Simulation summary

1. hydroxylated monoclinic HfO2(-111) surface (2.3 terminal OH/nm², 2.3 bridging OH/nm²), surface Hf atom (bonded to 6 O; 2.1 Å below the adsorbate-free surface's top heavy atom) beside reacted Ta(NtBu)(NEt2)3 (turned into C16H40N4Ta (with H from the slab, on O)), surface coverage 0.57 nm⁻²: r²SCAN ΔSCF on r²SCAN+rVV10 geometries (remark: its lab check passed, but had no case like this; its calibration, in a metal, may not carry over; other products may be lower; less sure, as electrons probably drifted into a level that the hole pulls down; less sure for a transition metal in a compound) Hf 4f7/2 core-level binding energy (CLBE, from the surface's pre-adsorption vacuum level, aligned to one measured peak) 21.44 eV